First-principles data

Q: What does DD-RSH-CAM give for V_Al× (site 1 of 2) in ordered In0.25Al0.75P0.5As0.5 (Amm2) (supercell size: 32 atoms) (remark: doubtful: the run may have ended in a false, metastable or unconverged electronic or spin state)?
A: The calculated largest gap near EF is 0.437 eV, the calculated energy of the lowest unoccupied state relative to the highest occupied state is 0.000 eV, the total spin moment per cell is 0.250 Bohr magnetons and the maximum spin magnetic moment on a single atom is 0.040 Bohr magnetons.

Task: estimate the DFT (PBEsol) result for CaAuZnGa2 (Imm2).
Answer: DOS within ~0.4 eV of EF 0.377 states/eV per atom

Q: What does mBEEF give for Re_Zn in wurtzite zinc(II) selenide (P6_3mc) (1 out of 24) (remark: doubtful: it includes the strain energy of another functional's geometry)?
A: The substitution energy E_sub is 5.57 eV.

Q: What does DFT (PBEsol) give for Y4InSe3 (I4/mmm)?
A: The DOS within ~0.2 eV of EF is 0.294 states/eV per atom, the polycrystalline shear modulus in the Voigt-Reuss-Hill approximation is 41.44 GPa, the VRH Young's modulus is 104.8 GPa, the elastic stiffness coefficient c11 is 183.6 GPa, the elastic stiffness coefficient c12 is 20.93 GPa and the elastic stiffness coefficient c13 is 18.27 GPa.

Q: What does SOGGA give for V_Ge× (site 5 of 5) in ordered Sn0.25Ge0.625Si0.125 (Pm) (32-atom host supercell, chemical potentials taken from the elemental phases) (remark: doubtful: it includes the strain energy of another functional's geometry)?
A: The ΔEf is 2.05 eV.

Q: What does PET-OMat-S (machine-learned potential) give for a (001)-oriented surface of AlFeGe (P4/nmm) (10.9 Å slab)?
A: The surface energy per unit area is 1.18 J m-2.

Q: What does r²SCAN+rVV10 give for a (010)-oriented surface of FeSbSe (P2_1/c) (12.1 Å slab)?
A: The calculated band-gap energy is 0.18 eV.

Task: estimate the DFT (r2SCAN) result for the (10-10) surface of Ti2TaC2N (P-3m1) (5.3 Å film).
Answer: E_vac − EF 4.15 eV

Task: estimate the mBEEF result for a (110)-oriented surface of CaSnO3 (calcium tin oxide) (Cmcm) (9.0 Å slab) (remark: doubtful: it includes the strain energy of another functional's geometry).
Answer: surface energy per unit area 1.62 J m-2

Q: What does DFT (r2SCAN) give for Be4FeRu3Si4 (Imm2)?
A: The volume per atom is 10.8 Å^3/atom.

Task: estimate the DFT (r2SCAN) result for AlGaNi3Zn2 (C2/m).
Answer: DOS within ~0.4 eV of EF 0.461 states/eV per atom and ΔE_mix vs. R-3m Ni3Zn3Ga and R-3m Ni3Al3Ga 8.814 meV atom⁻¹

Q: What does hybrid DFT (HSE06) give for a (001)-oriented surface of SiTaZr (I4/mmm) (21.9 Å slab) (remark: doubtful: it includes the strain energy of another functional's geometry)?
A: The surface energy per unit area is 1.94 J m-2.